Computed values

Q: What does r2SCAN+rVV10 give for Tl2BiSbSe4 [Imma, no. 74]?
A: The N(E_F) with SOC is 0.019 per eV per atom.

Q: What does DFT (r2SCAN) give for YZn2Ge [P4/mmm, no. 123]?
A: The L* value is 86, the CIELAB a* is 0.00, the color parameter b* is 1 and the C* (CIELAB color) is 1.

Task: estimate the r2SCAN+rVV10 shifted to the HSE06 gap result for C8H20N2O9 [C2/c, no. 15].
Answer: refractive index (589 nm, nearly ⊥ bc plane) 1.44, refractive index along the b axis at 589 nm 1.53 and 589 nm refractive index for polarization 8° off the c-axis 1.62

Task: estimate the DFT (r2SCAN) result for TiTaMoAl [P4mm, no. 99].
Answer: elastic shear modulus 80.0 GPa, E-modulus 207 GPa, Poisson ratio (ν) 0.29, mass density 8.92 g/cm3, bulk modulus 167 GPa and universal anisotropy index (5G_V/G_R + K_V/K_R − 6) 0.05

Task: estimate the r2SCAN+rVV10 result for Tl3Pr2DyTe6 [C2/m, no. 12].
Answer: hole effective mass at 2 degrees from the direction perpendicular to the ab plane 0.19 m₀ and effective mass of holes in the plane normal to that direction 0.25 m₀

Q: What does DFT (r2SCAN) give for Sc5Mg4Pt4 [I4/m]?
A: The n(Sc 3d) per atom summed over filled states is 1.9, the centre of gravity of the occupied Sc 3d states with respect to the Fermi energy is -2.09 eV, the n(Pt 5d) per atom summed over filled states is 9.2 and the centre of gravity of the occupied Pt 5d states with respect to the Fermi energy is -3.74 eV.

Task: estimate the DFT (r2SCAN) result for Ca3Mg2Cu4 [C2/m, no. 12].
Answer: shortest Cu–Cu bond length 2.49 angstrom, nearest-neighbour Mg–Cu distance 2.59 angstrom and nearest-neighbour Ca–Cu distance 2.96 angstrom

Task: estimate the r2SCAN+rVV10 result for AgNbCl6 [C2/m, no. 12].
Answer: effective hole mass m_h parallel to [101] 0.71 m₀, effective mass of holes in the b direction 3.5 m₀ and hole mass along an axis tilted 2° from [10−1] 23 m₀

Q: What does DFT (r2SCAN) give for La2NiZn3Ge4 [P-4m2, no. 115]?
A: The reflectance trough wavelength is 410 nm and the R_min at the reflectivity dip is 47 %.

Q: What does r2SCAN+rVV10 give for Sc2Se5O13 [P-1]?
A: The average volume per atom is 13.2 A^3/atom.

Task: estimate the DFT (r2SCAN) result for KHg(HF2)F4 [P-1].
Answer: electron effective mass 6.30 m₀

Q: What does hybrid DFT (HSE06) give for CuNi2Br6 [P-1, no. 2]?
A: The computed minimum direct energy gap is 1.93 eV.

Task: estimate the DFT (r2SCAN) result for Sc2AgAl [P4/mmm, no. 123].
Answer: elastic shear modulus 40.4 GPa, E-modulus 105 GPa, Poisson ratio (ν) 0.29, mass density 4.73 g/cm3, bulk modulus 84.2 GPa and universal anisotropy index (5G_V/G_R + K_V/K_R − 6) 2.4

Q: What does DFT (r2SCAN) give for SrGa2Sn2 [I4/mmm, no. 139]?
A: The interband ε_2 at 3 eV is 19 and the interband ε_2 at 5 eV is 4.3.

Task: estimate the DFT (r2SCAN) result for Sr2RhTeO6 [C2/m, no. 12].
Answer: electron effective mass m_n* (density of states) 12 m₀, N_c at 300 K 1e+21 per cm³, gap to the next-higher conduction band in the same spin channel 1.04 eV, hole effective mass 4.1 m₀, density of states effective mass of holes 3.9 m₀ and effective valence band density of states (300 K) 2e+20 per cm³

Task: estimate the r2SCAN+U result for SrCa7Mn6Ti2O20 [P1, no. 1].
Answer: mean net atomic charge of Sr from Bader analysis 1.59 e, mean net atomic charge of Ca from Bader analysis 1.59 e, mean net atomic charge of Mn from Bader analysis 1.65 e, mean net atomic charge of Ti from Bader analysis 2.22 e and mean net atomic charge of O from Bader analysis -1.35 e